Simulation summary

| crystal | space group | functional | remark | result |
|---|---|---|---|---|
| magnesium nickel ruthenium antimonide Mg2NiRuSb2 | No. 72 | DFT-r2SCAN | metallic, and in good metals electrons carry most of the heat | B/G 2.18; v_l 4.67 km/s; transverse speed of sound 2.49 km/s; average sound speed v_avg 2.78 km/s; Debye temp. 311 K; minimum lattice thermal conductivity 0.76 W/(m K) |
| calcium molybdenum oxide CaMo2O4 | No. 63 | DFT-HSE06 | - | max abs(m) in Mo atomic spheres 1.59 μB |
| Ca2FeNi3P4 | P-4m2 | DFT-r2SCAN | - | 3d orbital population per Fe atom (occupied states) 6.8; occupied Fe 3d band center relative to the Fermi level -2.81 eV; 3d orbital population per Ni atom (occupied states) 8.9; occupied Ni 3d band center relative to the Fermi level -2.42 eV; 3p orbital population per P atom (occupied states) 4.0; occupied P 3p band center relative to the Fermi level -4.31 eV |
| Li4SmEr3Se8 | R-3m | DFT-r2SCAN | - | formation energy relative to the convex hull 3 meV per atom; mass per unit volume 5.91 g/cm^3 |
| scandium nickel germanide ScNi15Ge4 | No. 123 | DFT-r2SCAN | - | Bader partial charge averaged over Sc sites 1.49 e; Bader partial charge averaged over Ni sites -0.16 e; Bader partial charge averaged over Ge sites 0.22 e |
| cadmium pyroantimonate (Cd2Sb2O7) | No. 74 | DFT-r2SCAN | - | G 86.8 GPa; Young modulus 223 GPa; Poisson coefficient 0.28; mass per unit volume 7.04 g/cm^3; bulk modulus of elasticity 171 GPa; A^U 0.06 |
| lithium manganese oxide Li7Mn5O12 | No. 2 | r2SCAN+U | - | minimum manganese–oxygen bond distance d_min 1.91 Å; minimum lithium–oxygen bond distance d_min 2.00 Å |
| V2Mn intermetallic | No. 63 | DFT-r2SCAN | - | ε_2 at 0.5 eV excluding the intraband (Drude) term 59; ε_2 at 0.75 eV excluding the intraband (Drude) term 41; ε_2 at 1 eV excluding the intraband (Drude) term 37; ε_2 at 1.25 eV excluding the intraband (Drude) term 38; ε_2 at 1.5 eV excluding the intraband (Drude) term 37; ε_2 at 2 eV excluding the intraband (Drude) term 30 |
| titanium manganese germanide Ti2Mn3Ge | No. 194 | DFT-r2SCAN | - | reflectivity (450 nm) 52 %; reflectivity (550 nm) 52 %; reflectivity (633 nm) 57 %; reflectivity (650 nm) 57 % |
| filled skutterudite NdOs4P12 | - | DFT-r2SCAN | - | Fermi-level density of states 0.28 per eV per atom |
| lead indium tin chloride PbIn2SnCl6 | No. 146 | r2SCAN+rVV10 shifted to the HSE06 gap | - | refractive index extrapolated to infinite wavelength 2.19; electronic dielectric constant 4.81; n(589 nm) 2.32; birefringence Δn at long wavelengths 0.107; optical anisotropy Δn (589 nm) 0.166; Abbe no. 12 |
| LaAuGa3 intermetallic | No. 119 | DFT-r2SCAN | - | Fermi-level density of states 0.27 per eV per atom |
| hafnium iron aluminum silicide Hf3FeAl3Si2 | No. 189 | DFT-r2SCAN | - | G 87.6 GPa; Young modulus 217 GPa; Poisson coefficient 0.24; mass per unit volume 8.38 g/cm^3; bulk modulus of elasticity 139 GPa; A^U 0.42 |
| HfTaNb3 intermetallic | No. 63 | DFT-r2SCAN | - | Hf 5d projected DOS at the Fermi level (states/eV per Hf atom) 1.22; Ta 5d projected DOS at the Fermi level (states/eV per Ta atom) 1.08; Nb 4d projected DOS at the Fermi level (states/eV per Nb atom) 1.28 |
| Pd4AgAu5 | P4/mmm | DFT-r2SCAN | - | Drude plasma frequency 5.60 eV; v_F,rms 7.56 ×10⁵ m/s; resistivity–mean free path product (ρλ) 14.1 ×10⁻¹⁶ Ω m²; ω_p,min 5.34 eV; largest principal plasma frequency 5.73 eV; resistivity–mean free path product along the best axis 13.1 ×10⁻¹⁶ Ω m² |
| rubidium barium chromium bromide RbBa2CrBr8 | No. 10 | r2SCAN+U+rVV10 | - | Bader partial charge averaged over Rb sites 0.89 e; Bader partial charge averaged over Ba sites 1.56 e; Bader partial charge averaged over Cr sites 1.48 e; Bader partial charge averaged over Br sites -0.68 e |
| Cs2Mg2Po3 | C2/m | r2SCAN + spin-orbit coupling | - | valence-band spin splitting Δ_v 0.00 meV; k-linear spin-splitting coefficient of the valence band 0.00 eV Å; conduction-band spin splitting Δ_c 0.00 meV; coefficient α of the linear-in-k spin splitting in the conduction band 0.00 eV Å |
| Cs3Sr2Br5Cl2 | I4/mmm | r2SCAN+rVV10 | - | volume 41.7 Å³/atom |
| Mg2NH | I41/amd | r2SCAN shifted to the HSE06 gap | - | ordinary-ray index of refraction at a wavelength of 589 nm 2.21; refractive index n in the crystallographic c direction at λ = 589 nm 2.17 |
| palladium selenide Pd5Se8 | No. 216 | DFT-HSE06 | - | theoretical VBM–CBM gap 0.00 eV |
| Zr3Br2Cl4 | No. 156 | DFT-HSE06 | - | theoretical minimum direct energy gap 1.91 eV; theoretical energy gap including spin-orbit interaction 0.99 eV |
| thallium tin oxide Tl2SnO3 | No. 62 | DFT-r2SCAN | - | C44 23.1 GPa; C55 17.8 GPa; C66 14.2 GPa |
| Zr6CN3 | No. 146 | DFT-r2SCAN | - | Fermi-level density of states 0.61 per eV per atom |
| SrPt3Al5 intermetallic | No. 63 | DFT-r2SCAN | - | C11 168 GPa; C12 77.7 GPa; C13 87.6 GPa; C22 233 GPa; C23 64.4 GPa; C33 162 GPa |
| AgGe2AsSe6 | No. 15 | DFT-HSE06 | - | theoretical minimum direct energy gap 1.63 eV; theoretical energy gap including spin-orbit interaction 1.47 eV |
| ruthenium rhodium aluminum germanide RuRhAlGe | No. 216 | DFT-HSE06 | - | theoretical VBM–CBM gap 0.00 eV |
| palladium platinum boride PdPt4B | No. 15 | DFT-r2SCAN | - | ε_2 at 3 eV excluding the intraband (Drude) term 11; ε_2 at 5 eV excluding the intraband (Drude) term 7.5 |
| lanthanum cobalt silicide LaCoSi3 | No. 65 | DFT-r2SCAN | - | Drude plasma frequency 2.76 eV; v_F,rms 3.43 ×10⁵ m/s; resistivity–mean free path product (ρλ) 24.0 ×10⁻¹⁶ Ω m²; ω_p,min 2.06 eV; largest principal plasma frequency 3.20 eV; resistivity–mean free path product along the best axis 19.2 ×10⁻¹⁶ Ω m² |
| calcium copper zinc phosphide Ca4Cu3Zn2P5 | No. 194 | DFT-r2SCAN | - | conduction-band effective mass 0.87 m0 |
| Sr2MgAg3 intermetallic | No. 69 | DFT-r2SCAN | - | bare conduction-electron plasma energy E_p 5.04 eV; lowest unscreened intraband plasma energy over electric-field directions 4.27 eV; position of the lowest plasmon resonance 4.21 eV; above-plasmon transparency window width 0.00 eV; −Re(ε)/Im(ε) at a wavelength of 633 nm 1.1; solar absorptance α_s (opaque) 28 % |
| MgPd2Zn2 intermetallic | No. 12 | DFT-r2SCAN | - | hyperbolic bandwidth 0.00 eV; average interband ε₂ between 800 and 2500 nm 33 |
| CaGe3Se4 | No. 6 | r2SCAN+rVV10 | - | bulk modulus 40 GPa |